{"compound": "Na3 O6 Sb1 Sr2", "space_group": "C2/m, monoclinic", "method": "r²SCAN", "volume [Å³ per atom]": 14.5}
{"compound": "Ir1 Mn1 Si1", "space_group": "Pnma, orthorhombic", "system": "(102)-oriented surface", "method": "r²SCAN", "work function [eV]": 4.44}
{"compound": "Ir6 La4 O19", "space_group": "I23, cubic", "method": "GGA-PBEsol", "density [g/cm³]": 9.17, "energy above competing phases [meV/atom]": 24, "states at Fermi level [per eV per atom]": 0.50}
{"compound": "tetragonal TiRh", "system": "(211)-oriented surface", "method": "r²SCAN", "surface energy [J/m²]": 2.07}